Calculated properties

Q: What does PBEsol give for Rb2In4IClBr4 (Cmmm, No. 65)?
A: The mean clamped-ion dielectric constant is 4.964 and the direction-averaged n(0) is 2.228.

Q: What does PBEsol give for TlPS2Se2 (P1) (on the lattice of InPS2Se2) (remark: doubtful)?
A: The mean clamped-ion dielectric constant is 9.622 and the direction-averaged n(0) is 3.102.

Task: estimate the PBEsol result for Al2CN2O2 (P63/mmc, No. 194).
Answer: mean clamped-ion dielectric constant 3.441, direction-averaged n(0) 1.855 and birefringence n∥ − n⊥ relative to the optic axis 0.212

Q: What does N12 give for SnGeSiO6 (P312, No. 149) (under biaxial strain of -1.5% in the (0001) plane)?
A: The mean clamped-ion dielectric constant is 3.900, the direction-averaged n(0) is 1.975 and the birefringence n∥ − n⊥ relative to the optic axis is -0.013.

Task: estimate the PBEsol result for Cd2Mg3STe4 (R3m, No. 160) (remark: doubtful).
Answer: mean clamped-ion dielectric constant 6.419 and direction-averaged n(0) 2.534

Q: What does r2SCAN+D3(BJ)-ATM give for NaBC (P63/mmc, No. 194) (under biaxial strain of -1.5% in the (0001) plane) (remark: doubtful)?
A: The mean clamped-ion dielectric constant is 7.673 and the direction-averaged n(0) is 2.770.

Task: estimate the PBEsol result for Sr3TaN3 (Cmcm, No. 63) (remark: doubtful).
Answer: mean clamped-ion dielectric constant 7.436 and direction-averaged n(0) 2.727

Q: What does LDA give for CsAuF6 (R-3, No. 148)?
A: The mean clamped-ion dielectric constant is 2.545, the direction-averaged n(0) is 1.595 and the birefringence n∥ − n⊥ relative to the optic axis is 0.009.

Task: estimate the r²SCAN result for Zn2SiS4 (Fd-3m, No. 227) (remark: doubtful).
Answer: mean clamped-ion dielectric constant 7.231 and direction-averaged n(0) 2.689

Task: estimate the r2SCAN+D3(BJ)-ATM result for Li2AgAuS2 (C2/m, No. 12).
Answer: mean clamped-ion dielectric constant 5.677 and direction-averaged n(0) 2.383

Q: What does EV93 give for MgCd2AsClI2 (Pm, No. 6)?
A: The mean clamped-ion dielectric constant is 4.617 and the direction-averaged n(0) is 2.149.

Q: What does AK13 give for KInCl3 (R3, No. 146) (under biaxial strain of -1% in the (0001) plane)?
A: The mean clamped-ion dielectric constant is 2.735 and the direction-averaged n(0) is 1.654.